Simulation summary

LAK on r2SCAN geometries run on amorphous mixed oxide of indium, gallium and zinc in the atomic proportions 1:1:2, In atom (neighbours O at 2.07, 2.12, 2.17, 2.20, 2.45 and 2.48 Å; nearest metal Ga at 3.09 Å; 4.79 Å from the defect) at an O vacancy holding one H (charge 0; as H on metal; the missing O was bonded to 2 In and 2 Zn; nearest metals In at 2.0 Å, Zn at 2.1 Å, In at 2.2 Å, Zn at 2.2 Å and Zn at 3.5 Å) (remark: a learned potential made the glass; this form is never the stable one in HSE06) finished: net s spin on the atom (in its PAW sphere) = 0.002 electrons, net p spin on the atom (in its PAW sphere) = 0.001 electrons, net d spin on the atom (in its PAW sphere) = 0.000 electrons